First-principles data

Formula; Symmetry; System; Method; Remark; Result
tetragonal KNiS4V; #136; (001) facet, without spin polarization; r2SCAN+U+rVV10; may be polar; surface energy 0.55 J/m2
Ta6W5Sb2; P4/mmm; -; DFT-r2SCAN; -; "density 15.17 g/cm³; cohesive energy 7.20 eV/atom; states at Fermi level 0.536 per eV per atom"
monoclinic ordered Mg0.2Cd0.2Zn0.6O; #14; -; DFT-HSE06; -; formation energy -1.64 eV/atom
trigonal HoTe3 (holmium tritelluride); #164; (0001) facet; r2SCAN+D4; 4f levels left out; ionization energy 6.08 eV
hexagonal BCr2Si3Ta3; #193; -; DFT-r2SCAN; -; formation energy -0.56 eV/atom
rhombohedral La3Os2Ru6Y; #166; (02-21) facet; DFT-r2SCAN; on (02−21), next to Ru; "barrier to splitting gaseous CH4 in r2SCAN 0.20 eV; barrier to splitting adsorbed CH4 in r2SCAN 0.38 eV; transition-state energy for splitting CH4 in r2SCAN 0.20 eV"
tetragonal Au2F8Sr; #126; -; DFT-HSE06; -; theoretical least direct gap 4.40 eV
orthorhombic AlCrSe4Zn; #74; (110) facet, slab: large; the study of adsorption in HSE06 (starting from r2SCAN's structures); -; adsorption energy of NH3 by HSE06 -1.19 eV
Cu2CdSiS4; Pmn21; (120) surface; DFT-r2SCAN; -; surface energy 0.31 J/m2
Pt2MoP7F24; R3m; (11-23) surface; r2SCAN+rVV10; -; surface energy 0.14 J/m2
rhombohedral C2ReSc; #160; -; DFT-r2SCAN; -; volume 10.9 Å³/atom
hexagonal BaS16Zn15; #186; -; r2SCANh; -; theoretical band gap 3.24 eV
triclinic Al30GeMnO48; #1; -; DFT-r2SCAN; -; "shear modulus 156 GPa; Young's modulus 387 GPa"
Hf11Nb5N16; I4mm; neutral N vacancy, N-rich; DFT-r2SCAN; -; formation energy 1.07 eV
monoclinic ordered Ca4YNi8Ge0.5Si1.5; #14; (100) facet; RPBE; -; adsorption energy of N by RPBE -0.69 eV
trigonal Co8O9; #156; -; r2SCAN+U; -; density 5.29 g/cm³
cation-ordered orthorhombic zinc titanium nitride; -; -; r2SCAN+rVV10; -; net magnetic moment 0.00 μB/atom
rhombohedral Au2N4Ti5; #166; -; DFT-r2SCAN; -; bulk modulus 217 GPa
Be2PoTe; P-4m2; -; DFT-r2SCAN; -; volume 23.9 Å³/atom
Lu2Si2O7; C2/m; (110) surface; DFT-r2SCAN; -; surface energy 1.16 J/m2
tetragonal Ni3P (trinickel phosphide); #82; (130) facet, without spin polarization; DFT-r2SCAN; -; surface energy 1.85 J/m2
triclinic CsGe2PdRb; #2; (010) facet; r2SCAN+rVV10; -; work function 1.59 eV
YAgTe2; P-421m; (001) surface; r2SCAN+rVV10; -; ionization energy 5.34 eV
orthorhombic Li3NaSe3TeTi; #62; without spin polarization; r2SCAN+rVV10; -; volume 24.9 Å³/atom
monoclinic CoNi3Pt2; #12; -; DFT-r2SCAN; -; volume 12.6 Å³/atom
hexagonal GaHf4N2Tl2; #187; -; DFT-r2SCAN; -; bulk modulus 128 GPa
orthorhombic As2BeSi; #26; -; r2SCAN+rVV10; -; volume 18.8 Å³/atom
orthorhombic Ag2S (silver(I) sulfide); #63; -; r2SCAN+rVV10; -; "shear modulus 10 GPa; Young's modulus 29 GPa"
TbNiSiH2; P63/mmc; (10-13) surface, no spin; DFT-r2SCAN; -; work function 3.75 eV
KGe2SiP3; Pmc21; -; derived from HSE06, and from the study of doping limits (r2SCAN, against HSE06's band edges); -; span between the two doping limits 0.63 eV
Ra3BaSrO(O2)4; P4/nmm; -; DFT-r2SCAN; -; volume 17.8 Å³/atom
GeNb3S6; P6322; -; r2SCAN+rVV10; -; net magnetic moment 0.00 μB/atom